Simulation summary

Formula & Space group & Method & Remark & Energy of mixing from Rh2CdPb3 and Rh2CdGe3 in the Fmm2 structure [meV/atom] \\
\hline
Rh2CdPb2Ge & Fmm2, #42 & SevenNet-0 (machine-learned potential) & doubtful: the cell and its end members may not have kept one structure & 56.77 \\